Computed values

tungsten diphosphide (WP₂) in C2/m, No. 12, (100) surface plane, t_film = 7.4 Å; GGA-PBEsol; surface energy γ 1.81 J/m^2
HfZrSnS₆ in P3m1, No. 156, substitutional La impurity at the Zr site, 1 of 4 replaced; PBE+D3(BJ); calculated maximum gap around the Fermi energy 0.675 eV; calculated E_LUMO − E_HOMO 0.000 eV
SnSSe in P2₁/m, No. 11, nanosheet, thickness of 2 layers; HSE06@PBE; IP 6.57 eV
ordered In₀.₅Ga₀.₅Se in P3m1, No. 156, nanosheet, thickness of 3 layers; LDA (remark: doubtful); IP 5.53 eV
spinel magnesium gallate, neutral Mg-on-Ga antisite defect, vs. pure elements, 28 atoms/cell; r²SCAN (remark: doubtful: it includes the strain energy of another functional's geometry); ΔEf 0.72 eV
HfSnS4 in P21, (100) surface, 6.2 Å film; GGA-PBEsol; ⟨dNN⟩ 2.390 angstrom; slab thickness between the outermost nuclei 5.586 angstrom; min. internuclear distance 2.354 angstrom
ordered In₀.₂₅Ga₀.₂₅Al₀.₅Sb in Cm, No. 8; MACE-MPA-0 (machine-learned potential); enthalpy of formation -0.15 eV per atom
ordered In₀.₅Ga₀.₂₅Al₀.₂₅P₀.₇₅Sb₀.₂₅ in Pmm2, No. 25; r²SCAN; average volume per atom 24.9 Å3/atom
rock-salt niobium carbide, (001) surface plane, t_film = 13.4 Å; r²SCAN; E_vac − EF 3.67 eV; vs lab value: NbC (Fm-3m): work function 3.8 eV
LiBaP in P31m, No. 157, substitutional C impurity at the P site (next to 3 Ba and 6 Li), 1 of 9 replaced; GGA-PBEsol; total spin moment per cell 1 μ_B
In3GaP2As2 in P-4m2, Si substituting for Ga, 1 in 4; GGA-PBE; a-axis length 4.220 angstrom; length of lattice vector c 11.87 angstrom; ⟨dNN⟩ (dopant site, 4-fold coordination) 2.446 angstrom; relative change in volume per atom 0.153 %
ordered Ta₀.₅Nb₀.₅Cr₂ in P6₃mc, No. 186; r²SCAN; N(E) within ~0.4 eV of EF 0.893 states/eV per atom; energy relative to the composition-weighted average of TaCr₂ and NbCr₂ in their P63/mmc forms 0.462 meV per atom